Calculated properties

reaction H2* + Cl* → HCl* + H* on Ru/Si-terminated CsCl-type RuSi(110) precovered with 8.2 Cl per nm², 0.97 nm² cell; r²SCAN+rVV10//rev-vdW-DF2 (remark: the same calculation in rev-vdW-DF2 missed its lab check on clean surfaces' barriers; the surface itself rearranges; the layer rearranges into a lower form than its reference; the layer has a lower arrangement that the search missed; the layer rearranges into a higher form than its reference, and a lower one may exist; the search may have missed a lower arrangement of the layer); reverse activation barrier from the separately adsorbed products 1.16 eV
surface reaction SiH2I2(ads) → SiHI2(ads) + H(ads) on Co/Si-terminated CoSi(100) initially covered with 5.1 I adatoms per nm², 1.17 nm² cell; RPBE//rev-vdW-DF2 (remark: the layer rearranges into a higher form than its reference, and a lower one may exist; the search may have missed a lower arrangement of the layer); reverse activation barrier from the separately adsorbed products 0.29 eV
CH3C(CH2)N* dissociation to CH3CN* and CH2* on the Si-terminated CoSi2(111) surface at a precoverage of 5.4 N nm⁻², 1.12 nm² cell; RPBE//rev-vdW-DF2 (remark: the surface itself rearranges; the layer rearranges into a lower form than its reference; the layer has a lower arrangement that the search missed; the barrier may be too high, as the path starts above the reactants' lowest state; may include a further rebuilding of the surface; the layer is metastable); reverse activation barrier from the separately adsorbed products 1.19 eV
the reaction Si2H6* → 2 SiH3* on Mo(110) precovered with 1.7 (CH3)3CN per nm², 1.75 nm² cell; r²SCAN+rVV10//rev-vdW-DF2 (remark: the same calculation in rev-vdW-DF2 missed its lab check on clean surfaces' barriers; an adsorbed state may be short-lived; the path may rise further; only an estimate, as no saddle converged; further bonds break past the saddle); reverse activation barrier from the separately adsorbed products 5.05 eV